compound & system & method & remark & indium-115 quadrupolar coupling C_Q [MHz] \\
\hline
amorphous InGaZnO$_{4}$ & In atom (bonded to 5 O; 3.97 Å from the defect) at interstitial H (charge -1; as a hydroxyl; nearest metals Ga at 2.4 Å, Ga at 2.4 Å, Zn at 2.6 Å, Zn at 3.1 Å and Zn at 3.1 Å) & LAK on r²SCAN geometries & such values missed their lab check, which had only other elements; a learned potential made the glass; metals trap two of the electrons, and in HSE06 such forms are almost never as stable as charge +1; includes a lasting rearrangement of the glass & 159 \\